We ran PBEsol+DMFT on the (110) surface of NbTiSi<sub>4</sub> [C2/m] (film 10.2 angstroms in thickness) and found that its largest lasting magnetic moment of any d shell in the paramagnetic regime is 0.315 μ_B, its largest instantaneous d-electron local moment is 1.782 μ_B and its mass enhancement factor is 1.197.
We ran PBEsol+DMFT on a neutral manganese-site vacancy (V<sub>Mn</sub>) (next to 4 Ge and 8 Mn) in Mn<sub>6</sub>GeSi [P4/mmm] (32-site supercell) and found that its largest lasting magnetic moment of any d shell in the paramagnetic regime is 2.719 μ_B and its largest instantaneous d-electron local moment is 3.117 μ_B.
When a substitutional aluminum impurity at the iron site (Al<sub>Fe</sub>) (site 2 of 2) in Fe<sub>4</sub>Mn<sub>3</sub> [R3] (substitution level 1/20) is calculated with PBEsol+DMFT (remark: doubtful: the result may owe much to the strain of another method's geometry), the largest lasting magnetic moment of any d shell in the paramagnetic regime is 3.106 μ_B and the largest instantaneous d-electron local moment is 3.399 μ_B.
We ran PBEsol+DMFT on Ru substituting for Zn in chalcopyrite ZnSiP2 [I-42d] (25% Ru) and found that its largest lasting magnetic moment of any d shell in the paramagnetic regime is 0.264 μ_B and its largest instantaneous d-electron local moment is 1.402 μ_B.
When a substitutional vanadium impurity at the niobium site in AuNb<sub>3</sub> [Pm-3n] (4.17% V-doped) is calculated with PBEsol+DMFT, the largest lasting magnetic moment of any d shell in the paramagnetic regime is 1.048 μ_B and the largest instantaneous d-electron local moment is 2.130 μ_B.
When a substitutional chromium impurity at the indium site (Cr<sub>In</sub>) in hexagonal GaInO<sub>3</sub> (substitution level 1/6) is calculated with PBEsol+DMFT, the largest lasting magnetic moment of any d shell in the paramagnetic regime is 2.964 μ_B and the largest instantaneous d-electron local moment is 3.094 μ_B.
We ran PBEsol+DMFT on In substituting for Pt in L10 CoPt [P4/mmm] (6.25% In) and found that its largest lasting magnetic moment of any d shell in the paramagnetic regime is 1.429 μ_B and its largest instantaneous d-electron local moment is 1.855 μ_B.
When a substitutional cadmium impurity at the zinc site (Cd<sub>Zn</sub>) in Ga<sub>2</sub>ZnCoSc<sub>4</sub> [R-3m] (substitution level 1/4) is calculated with PBEsol+DMFT, the largest lasting magnetic moment of any d shell in the paramagnetic regime is 0.809 μ_B and the largest instantaneous d-electron local moment is 1.609 μ_B.
We ran PBEsol+DMFT on PdMnTe<sub>4</sub> [C2/m] and found that its largest lasting magnetic moment of any d shell in the paramagnetic regime is 2.941 μ_B and its largest instantaneous d-electron local moment is 3.207 μ_B.
We ran PBEsol+DMFT on a substitutional iron impurity at the nickel site (Fe<sub>Ni</sub>) in NiSe<sub>2</sub>O<sub>5</sub> [C2/c] (substitution level 1/4) and found that its largest lasting magnetic moment of any d shell in the paramagnetic regime is 3.844 μ_B and its largest instantaneous d-electron local moment is 3.865 μ_B.
When In substituting for Zn in Rh3Zn [I4/mmm] (1 in 8) is calculated with PBEsol+DMFT, the largest lasting magnetic moment of any d shell in the paramagnetic regime is 0.101 μ_B and the largest instantaneous d-electron local moment is 1.246 μ_B.
When the (100) surface of Nb2Al3 [C2/m] (3.5 Å film) is calculated with PBEsol+DMFT, the largest lasting magnetic moment of any d shell in the paramagnetic regime is 0.157 μ_B, the largest instantaneous d-electron local moment is 1.790 μ_B and the mass enhancement factor is 1.125.
When neutral interstitial oxygen (O<sub>i</sub>) in RhIrBaO<sub>6</sub> [P312] (27-site supercell) is calculated with PBEsol+DMFT, the largest lasting magnetic moment of any d shell in the paramagnetic regime is 0.088 μ_B and the largest instantaneous d-electron local moment is 1.290 μ_B.
We ran PBEsol+DMFT on the (010) surface of TiNiSi-type CoMnGe (film 3.7 angstroms in thickness) and found that its largest lasting magnetic moment of any d shell in the paramagnetic regime is 3.558 μ_B and its largest instantaneous d-electron local moment is 3.709 μ_B.
We ran PBEsol+DMFT on a (001)-oriented slab of HfNiAs<sub>2</sub> (thickness: approx. 13 Å, indexing: ordered cell, substitution: P for outermost As) and found that its largest lasting magnetic moment of any d shell in the paramagnetic regime is 0.079 μ_B, its largest instantaneous d-electron local moment is 1.006 μ_B and its mass enhancement factor is 1.108.
We ran PBEsol+DMFT on a neutral calcium-site vacancy (V<sub>Ca</sub>) in RhCaAsF [P4/nmm] (32-site supercell) and found that its largest lasting magnetic moment of any d shell in the paramagnetic regime is 0.074 μ_B and its largest instantaneous d-electron local moment is 1.179 μ_B.
When CrPdAg2 [P4/mmm] is calculated with PBEsol+DMFT, the largest lasting magnetic moment of any d shell in the paramagnetic regime is 4.551 μ_B and the largest instantaneous d-electron local moment is 4.604 μ_B.
When GaMnGe [I4/mmm] is calculated with PBEsol+DMFT, the largest lasting magnetic moment of any d shell in the paramagnetic regime is 1.797 μ_B and the largest instantaneous d-electron local moment is 2.508 μ_B.
We ran PBEsol+DMFT on Rb2MnCu2Te4 [C2/m] and found that its largest lasting magnetic moment of any d shell in the paramagnetic regime is 3.786 μ_B and its largest instantaneous d-electron local moment is 3.903 μ_B.
We ran PBEsol+DMFT on a substitutional molybdenum impurity at the iron site (Mo<sub>Fe</sub>) in Fe<sub>4</sub>MnSc [F-43m] (6.25% Mo-doped) and found that its largest lasting magnetic moment of any d shell in the paramagnetic regime is 3.668 μ_B and its largest instantaneous d-electron local moment is 3.801 μ_B.
When a neutral oxygen-site vacancy (v<sub>O</sub>) (site 1 of 4) in V<sub>2</sub>AgScO<sub>7</sub> [C2] (33-site supercell) is calculated with PBEsol+DMFT, the largest lasting magnetic moment of any d shell in the paramagnetic regime is 0.000 μ_B and the largest instantaneous d-electron local moment is 1.529 μ_B.
When the (10-10) surface of CoNi3 [R-3m] (4.2 Å film) is calculated with PBEsol+DMFT, the largest lasting magnetic moment of any d shell in the paramagnetic regime is 1.595 μ_B, the largest instantaneous d-electron local moment is 1.868 μ_B and the mass enhancement factor is 3.634.
We ran PBEsol+DMFT on a substitutional iron impurity at the nickel site (Fe<sub>Ni</sub>) in Ni<sub>2</sub>PtCo [P4/mmm] (12.5% Fe-doped) and found that its largest lasting magnetic moment of any d shell in the paramagnetic regime is 2.465 μ_B and its largest instantaneous d-electron local moment is 2.736 μ_B.
We ran PBEsol+DMFT on a substitutional palladium impurity at the iridium site (Pd<sub>Ir</sub>) in Ir<sub>4</sub>ZrCaSi<sub>4</sub> [P4/mmm] (substitution level 1/12) and found that its largest lasting magnetic moment of any d shell in the paramagnetic regime is 0.031 μ_B and its largest instantaneous d-electron local moment is 0.755 μ_B.